cubic Cu [Fm-3m, No. 225], Mo_Cu-C_i pair, 108-site supercell, pair separation 1.88 Å, 4 common host neighbors, C coordinated by 5 Cu by RPBE on rescaled r2SCAN geometries (remark: not checked against measurements) => binding energy (positive if they attract) 1.344 eV